Ta2O5 (amorphous), reaction Ta-O + HF → Ta-F + H-O of one molecule with one Ta-O bond, initial state with the molecule next to one representative site: d(Ta–O) = 1.84 Å, ∠Ta–O–Ta = 145°, attacked Ta neighbors 6 O, leaving O neighbors 2 Ta; r²SCAN+rVV10 (remark: a learned potential made the glass); separation between the Ta under attack and the departing O: 1.87 angstrom; distance of the molecule's fluorine atom from the attacked tantalum atom: 3.62 angstrom; r(F_mol···H_transferred): 0.95 angstrom; O···H distance (leaving atom to transferred atom): 1.69 angstrom